the dissociation of adsorbed Ru(CO)₃ into adsorbed Ru(CO)₂ and CO on the Al-terminated RuAl(100) surface was studied in RPBE//rev-vdW-DF2, where its forward activation barrier from the adsorbed reactant equals 1.77 eV. gaseous Fe(PF3)2⁻ (quartet, anion of: bis(trifluorophosphine)iron) was studied in ωB97X-D3(BJ), where its distance from central Fe to ligand P equals 2.080 Å and its θ_P-Fe-P equals 91 °. Within B3LYP-D4/C-PCM with no outer waters, aqueous [Ce(H2O)8]³⁺ (square antiprismatic, doublet) is found to have a min. Ce–water bond length of 2.553 Å and a longest Ce–O(H2O) bond of 2.587 Å. An In atom (bonded to 5 O; 3.98 Å from the defect) at an O vacancy holding one H (charge -1; as H on metal; the missing O was bonded to 1 Ga and 2 Zn; nearest metals Ga at 1.8 Å, Zn at 2.0 Å, Zn at 2.7 Å, Ga at 3.0 Å and Ga at 3.3 Å) in amorphous InGaZnO4 (cooled at 3 K/ps) was studied in DFT-r2SCAN (remark: not checked against measurements; a learned potential made the glass; metals trap two of the electrons, and in HSE06 such forms are almost never as stable as charge +1; includes a lasting rearrangement of the glass; without the cell's charged background, about 0.2 eV higher per unit of positive charge; with the core hole its sign may differ), where its initial-state In 1s core-level binding energy shift relative to the In average in the defect-free film equals 0.37 eV and its defect-induced initial-state shift in the In 1s binding energy of the same atom equals -0.03 eV.